Calculated properties

1. Rb2BaSnO4 (I-4): DFT-HSE06 calculated band gap 3.95 eV